KNbO3 (Amm2) by hybrid DFT (HSE06) -> calculated Eg 3.6 eV
La2IrPd (Amm2), (010) surface, 5.9 Å film by mBEEF -> calculated Eg 0.0 eV
NbCrTe5 (P2_1/m, monoclinic), (010) surface plane, 7.6 Å thin film by DFT (PBEsol) -> calculated Eg 0.0 eV
SrAu2SiSe4 (I222), (100) surface, 16.4 Å film by hybrid DFT (HSE06) -> calculated Eg 2.0 eV
Ba2TiS3Se (Immm), (010) surface, 12.2 Å film by HISS -> calculated Eg 1.1 eV
CuAl2AsSe2 (I-4m2, tetragonal), (100) surface plane, 7.9 Å thin film by PBEsol+D3(BJ) (remark: doubtful: the gap is so narrow that the bands may be crossed or inverted) -> calculated Eg 0.1 eV
CsRbSb2S4 (C2, monoclinic), (100) surface plane, 15.8 Å thin film by HSEsol -> calculated Eg 2.6 eV
SrAg2GeS4 (I222, orthorhombic), (001) surface plane, 7.6 Å thin film by DFT (r2SCAN) -> calculated Eg 2.0 eV [expt.: bulk SrAg2GeS4 (tetragonal): band gap = 1.73 eV]
Zr3TiS8 (R-3m, rhombohedral), sheet, number of layers: 1 by evGW0@r2SCAN -> calculated Eg 2.5 eV
AlB2, (11-20) film, around 8 angstroms thick, outermost aluminum swapped out for scandium by hybrid DFT (HSE06) -> calculated Eg 0.0 eV
MgLa2Co2 (C2/m), (010) surface, 11.4 Å film by DFT (r2SCAN) -> calculated Eg 0.0 eV
WSTe (Pm, monoclinic), sheet, layer count 2 by sX-LDA -> calculated Eg 1.2 eV
SrAu2ZnSn (I-4m2, tetragonal) by DFT (r2SCAN) -> calculated Eg 0.0 eV
BaCa2Br6 (P-31m), (11-20) surface, 11.0 Å film by HSEsol -> calculated Eg 5.4 eV
La2OSe2 (Cmc2_1, orthorhombic) by hybrid DFT (HSE06) -> calculated Eg 2.9 eV
Zr5RhZn4 (P4/mmm, tetragonal) by hybrid DFT (HSE06) -> calculated Eg 0.0 eV